The V(N)-S(N) complex in w-AlN (charge +1, spin 1/2, about C1 symmetry, nucleus: Al with 3 N at 1.87 to 1.91 Å, 3.11 Å from the atom with the most spin) was studied in HSE06 hybrid DFT (remark: the isotropic part lacks core polarization), where its smallest-magnitude principal component of A(²⁷Al) equals 175 MHz, its ²⁷Al principal hyperfine constant A_ii (middle in magnitude) equals 176 MHz and its largest-magnitude principal component of A(²⁷Al) equals 214 MHz.